Simulation summary

As2EuGaSi5Zn (P-3m1, no. 164) by DFT-r2SCAN (remark: the magnetic order is undecided) -> magnetization M 0.70 Bohr magnetons per atom
Hf2BN (Cmcm) by DFT-r2SCAN -> magnetization M 0.00 Bohr magnetons per atom
scandium tungsten oxide Sc2WO6 (P2_1/c, no. 14) by r²SCANh -> magnetization M 0.00 Bohr magnetons per atom
GeScTe3 (R-3, no. 148) by DFT-r2SCAN -> magnetization M 0.00 Bohr magnetons per atom
NiB12 (R-3m) by DFT-r2SCAN -> magnetization M 0.00 Bohr magnetons per atom
tantalum carbide TaC (I4_1md, no. 109) by DFT-r2SCAN -> magnetization M 0.00 Bohr magnetons per atom
lithium vanadium oxide Li2VO2 (P-3m1, no. 164) by DFT-r2SCAN -> magnetization M 0.00 Bohr magnetons per atom
Br6H8Mg2O8Zn3 (P-1, no. 2) by r²SCAN+rVV10 -> magnetization M 0.00 Bohr magnetons per atom